First-principles data

Formula	Space group	Method	Theoretical band gap [eV]
CdZn₂Se₃	P3m1, trigonal	r2SCAN+D3(BJ)	1.36
HfSnO₄	Cmmm, orthorhombic	DFT (LDA)	2.42
InAlBN₃	P3m1, trigonal	HSEsol	2.22
InGa₃Al₂Sb₆	Cm, monoclinic	DFT (LDA)	0.00